Calculated properties

NH3-facilitated splitting of the Si–N linkage of Si(NH2)3-N(SiH3)2 (a molecular model of silicon nitride) by water in aqueous media, 3 further explicit waters, etchant at 1 mol/L, associative path by LC-ωPBE-D3(BJ)/SMD//B3LYP-D4 (remark: this method missed its lab check) → G(TS4) − G(separated reactants) for H transfer at 25 °C 51.5 kJ/mol, Gibbs free energy of the fourth intermediate (adduct) relative to the separated reactants at 25 °C 42.4 kJ/mol, ΔG of TS5 (Si–N cleavage) vs. separated reactants at 25 °C 45.9 kJ/mol, ΔG(separated reactants → product complex) at 25 °C -33.3 kJ/mol
aqueous cleavage of the Si-O bond of Si(OSi(OH)3)F2-OSi(OH)3 (a cluster model of SiO2) by F⁻, 3 further explicit waters, etchant at 1 mol/L, associative path by PBE0-D3(BJ)/SMD//B3LYP-D4 (remark: this method missed its lab check; in ωB97M-V/SMD it lies below a neighboring minimum, so is no barrier from that side) → G(TS4) − G(separated reactants) for H transfer at 25 °C 27.7 kJ/mol, ΔG of TS5 (Si–O cleavage) vs. separated reactants at 25 °C 29.1 kJ/mol
aqueous cleavage of the Ge-N bond of Ge(OH)3-NHGeH3 (a cluster model of germanium oxynitride) by F⁻, 3 further explicit waters, etchant at 1 mol/L, associative path by ωB97M-V/C-PCM//B3LYP-D4 (remark: this method missed its lab check) → ΔG_TS4 relative to the sum of the isolated reactants (Ge-N scission, T = 25 °C) 44.3 kJ/mol, ΔG(separated reactants → product complex) at 25 °C 6.8 kJ/mol
H3PO4-facilitated splitting of the Si–N linkage of SiF3-NHSiH3 (a molecular model of silicon nitride) by water in aqueous media, 3 further explicit waters, etchant at 1 mol/L, associative path by PBE0-D3(BJ)/SMD//B3LYP-D4 (remark: this method missed its lab check; in ωB97M-V/SMD it lies below a neighboring minimum, so is no barrier from that side) → G(TS4) − G(separated reactants) for H transfer at 25 °C -29.9 kJ/mol